| Formula | System | Theory | Remark | Stable charge across the gap of Si0.75Ge0.25 [e] |
|---|---|---|---|---|
| regular Hf atom (as a self-trapping site) near the interface of HfO2/SiO2 on Si0.75Ge0.25(001) strained to Si | a-HfO2, 2.8 Å from interface 3 = 2nd SiO2/HfO2 interface, 5×O coordination | HSE | one site in one model; shallow levels aren't counted | 0.00 |